Computed values

CsTlPdBr4 [Pmmm] by r2SCAN+rVV10 => formation energy per atom -1.03 eV/atom
MgIn5 [Cmmm] by r2SCAN meta-GGA => formation energy per atom -0.04 eV/atom
tetragonal GeAs by r2SCAN meta-GGA => formation energy per atom 0.09 eV/atom
Ba8Ir2Au [C2/m] by r2SCAN meta-GGA => formation energy per atom -0.26 eV/atom
ScMg2Al [Pmmm] by r2SCAN meta-GGA => formation energy per atom -0.20 eV/atom
GdRh2In [P4/mmm] by r2SCAN meta-GGA => formation energy per atom -0.76 eV/atom
NiAlSi [F-43m] by r2SCAN meta-GGA => formation energy per atom -0.53 eV/atom
La2Ni3Si2 [P21/c] by r2SCAN meta-GGA => formation energy per atom -0.71 eV/atom
TlCaFe2Br8 [P1] by r2SCAN+U+rVV10 => formation energy per atom -1.10 eV/atom
CsPbI2Br [I4/mcm] by r2SCAN+rVV10 => formation energy per atom -1.25 eV/atom
TiTa8Nb2 [C2/m] by r2SCAN meta-GGA => formation energy per atom 0.02 eV/atom
TiMoFe4 [F-43m] by r2SCAN meta-GGA => formation energy per atom 0.01 eV/atom
EuPtIn4 [Cmcm] by r2SCAN meta-GGA => formation energy per atom -0.64 eV/atom
K4ZrS4 [P-1] by r2SCAN+rVV10 => formation energy per atom -1.61 eV/atom
Ni6AlB3 [Cmc21] by r2SCAN meta-GGA => formation energy per atom -0.29 eV/atom
Ru2Ga [I4/mmm] by r2SCAN meta-GGA => formation energy per atom -0.15 eV/atom
La3Au3In8 [C2/m] by r2SCAN meta-GGA => formation energy per atom -0.61 eV/atom
BaLaMnO4 [I4mm] by r2SCAN+U => formation energy per atom -2.97 eV/atom
PuPd6Au [P4/mmm] by r2SCAN meta-GGA => formation energy per atom -0.44 eV/atom
Na3Ti2VSe6 [C2/m] by r2SCAN meta-GGA => formation energy per atom -1.34 eV/atom
SrPd2Si2 [Fddd] by r2SCAN meta-GGA => formation energy per atom -0.69 eV/atom
K4AgAt3 [Cmmm] by r2SCAN+rVV10 => formation energy per atom -1.03 eV/atom
C11H17FN8O3 [P-1] by r2SCAN+rVV10 => formation energy per atom -0.35 eV/atom
LaAlTe3 [C2/m] by r2SCAN+rVV10 => formation energy per atom -1.14 eV/atom
CaGe [Cmcm] by r2SCAN meta-GGA => formation energy per atom -0.76 eV/atom
Ca3Se2S [P-3m1] by r2SCAN+rVV10 => formation energy per atom -2.38 eV/atom
double perovskite Ba2CoMoO6 by r2SCAN+U => formation energy per atom -2.50 eV/atom
C14H8F12FeP2 [C2/c] by r2SCAN+rVV10 => formation energy per atom -0.72 eV/atom
CdInSiF6 [C2] by r2SCAN meta-GGA => formation energy per atom -2.70 eV/atom
Pd2GeAs [Pmc21] by r2SCAN meta-GGA => formation energy per atom -0.35 eV/atom
Mg2CuZn3 [P63/mmc] by r2SCAN meta-GGA => formation energy per atom -0.18 eV/atom
BaBSe3 [C2/m] by r2SCAN+rVV10 => formation energy per atom -1.01 eV/atom